First-principles data

tetragonal Nb$_3$WMo$_4$ [P4/mmm], Ta$_{\mathrm{Mo}}$ defect (8-fold site), dopant: Ta, 6.25%
functional: BEEF-vdW
average DOS within approximately ±0.4 eV of the Fermi level: 0.625 states/eV per atom

tetragonal Ba$_2$SrRuO$_6$ [I4/m], N$_{\mathrm{O}}$ defect (6-fold site), 1/24 substitution
functional: PBEsol
remark: not the ground state
ΔE$_{sub}$: 3.5 eV

TlCdSb, (010) film, about 10 Å thick, with In for the outermost Tl
functional: HISS+SOC
calculated VBM–CBM gap: 0.3 eV

tetragonal MgCo$_2$B$_2$ (100) surface [I4/mmm], 3.4 Å thick film
functional: r2SCAN
average DOS within approximately ±0.2 eV of the Fermi level: 0.650 states/eV per atom

tetragonal CrMn$_2$Si (110) surface [P4/mmm], 3.9 Å thick film
functional: WC
remark: doubtful: the average over energy may be far from the value at the Fermi level itself, and can even change the other way
average DOS within approximately ±0.2 eV of the Fermi level: 0.743 states/eV per atom

wurtzite-stannite Cu$_2$HgSiSe$_4$
functional: HSE06
calculated largest eigenvalue gap in the neighborhood of the Fermi level: 1.063 eV
calculated HOMO-LUMO energy gap ΔE$_{HL}$: 1.063 eV

Cu3AsSe4 [I-42m], W substituting for Cu (site 2 of 2), 1 in 12
functional: LDA
remark: doubtful: it includes the strain energy of another functional's geometry
ΔE$_{sub}$: 0.9 eV

orthorhombic La$_2$CoPt$_3$Ge$_4$ [C222], Au$_{\mathrm{Pt}}$ defect (4-fold site), 1/9 substitution
functional: PBEsol
average DOS within approximately ±0.4 eV of the Fermi level: 0.555 states/eV per atom
DOS spin polarization near E$_F$: -7.75 %
total spin magnetic moment of the cell: 3.989 μ_B
largest on-site spin moment: 1.169 μ_B

In3AlN3As [P3m1]
functional: HSE06
average DOS within approximately ±0.4 eV of the Fermi level: 0.052 states/eV per atom

T2-Ta$_5$B$_2$Si [I4/mcm]
functional: rev-vdW-DF2
average DOS within approximately ±0.4 eV of the Fermi level: 0.348 states/eV per atom

monoclinic Pt$_3$Au$_2$Cu$_4$ (100) surface [C2/m], 8.0 Å thick film
functional: r²SCAN+rVV10
electron work function: 4.9 eV

TlTaSe3 [Pnma], (010) surface, 7.2 Å film
functional: HSE12
calculated VBM–CBM gap: 2.6 eV

tetragonal Ta$_2$Co [I4/mcm]
functional: SOGGA
average DOS within approximately ±0.4 eV of the Fermi level: 0.927 states/eV per atom

tetragonal CsRbCd$_2$Sb$_2$ [P4mm]
functional: HSE06
average DOS within approximately ±0.4 eV of the Fermi level: 0.084 states/eV per atom

monoclinic MgCd$_2$Cl$_6$ [C2/m], two-dimensional crystal, N = 2 layers
functional: LDA
electron affinity: 4.4 eV

Ta2Al, (101) film, about 10 Å thick, with Co for the outermost Al
functional: v2-sregTM
average DOS within approximately ±0.2 eV of the Fermi level: 0.948 states/eV per atom

cubic Sc$_2$CoGa [Fm$\bar{3}$m], Sc$_{\mathrm{Ga}}^{0}$ defect, supercell of 32 atoms
functional: PBEsol+DMFT
remark: not the ground state
long-time d-shell moment in the paramagnet (maximum over sites): 0.687 μ_B
largest unscreened (instantaneous) d-shell local moment: 1.565 μ_B

orthorhombic Ca$_2$Zn$_4$Al$_3$Sn [C222]
functional: SG4
mean atomic volume: 19 Å^3/atom

monoclinic Li$_3$BiO$_4$ [P2/c], V$_{\mathrm{O}}^{0}$ defect (5-fold site), 32-atom simulation cell, with respect to the elemental phases
functional: LDA
remark: doubtful: it includes the strain energy of another functional's geometry
formation energy: 2.7 eV

HfGaAl [P4/nmm], (100) surface, 5.8 Å film
functional: r2SCAN
nearest-neighbor distance averaged over all atoms: 2.654 angstrom
vertical distance between the film's topmost and bottommost nuclei: 4.210 angstrom
minimum distance between any two atoms: 2.618 angstrom

trigonal CaPdIn [P31m], Pt$_{\mathrm{Pd}}$ defect (next to 3 Ca and 6 In), 1/9 substitution
functional: r2SCAN
ΔE$_{sub}$: -0.5 eV

tetragonal VNbMo$_2$O$_{10}$ [P4mm], C$_{\mathrm{i}}^{0}$ defect, 28-atom simulation cell, with respect to the elemental phases
functional: PBEsol
remark: doubtful
formation energy: 4.1 eV

hexagonal KZnP [P$\bar{6}$m2]
functional: r²SCAN+rVV10
calculated lowest direct band-gap energy E$_{dir}$: 1.341 eV

MgCd2S3 [Cmc21]
functional: HSE06
calculated lowest direct band-gap energy E$_{dir}$: 2.927 eV

orthorhombic Y$_4$MnGe$_8$ [Pmm2], Mn$_{\mathrm{Ge}}^{0}$ defect (site 2 of 8), 26-atom simulation cell, with respect to the elemental phases
functional: PBEsol
remark: doubtful
formation energy: 1.4 eV

tetragonal Nb$_3$W$_4$Mo (110) surface [P4mm], 9.0 Å thick film
functional: HSE06
electron work function: 4.7 eV

orthorhombic Ba$_2$ZnAl$_2$ [Immm]
functional: HISS+SOC
calculated VBM–CBM gap: 0.0 eV

CaCu2Zn2 [I4/mmm], Ga substituting for Zn, 1 in 10
functional: vdW-DF
ΔE$_{sub}$: -0.2 eV

rhombohedral Mg$_5$Ta$_3$N$_8$ [R$\bar{3}$m], Mg$_{\mathrm{Ta}}^{0}$ defect, supercell of 32 atoms
functional: PBEsol
average DOS within approximately ±0.4 eV of the Fermi level: 0.185 states/eV per atom

Ge11SiC4 [Pm]
functional: r2SCAN
a: 8.473 angstrom
b-axis length: 3.574 angstrom
unit cell dimension c: 8.750 angstrom

orthorhombic V$_6$CrMo$_4$In [Imm2]
functional: SevenNet-l3i5 (machine-learned potential)
v$_t$ (polycrystal): 2.354 km s⁻¹
Debye temperature Θ$_D$ from the average sound velocity: 324.6 K

triclinic K$_2$N$_2$F [P$\bar{1}$], P$_{\mathrm{N}}$ defect, 1/14 substitution
functional: r2SCAN
average DOS within approximately ±0.4 eV of the Fermi level: 0.363 states/eV per atom